DFT results

With PBEsol, Reuss's bound at 300 K, we obtain for W$_3$Nb (P4/mmm) a Reuss-averaged bulk modulus at room temperature (PBEsol) of 280 GPa.
Calculations on CsNbWO6 (Ima2) with r2SCAN, for one domain at 0 K yield a magnitude of the longitudinal piezoelectric coefficient d$_{33}$ along c of 28.9 pC/N.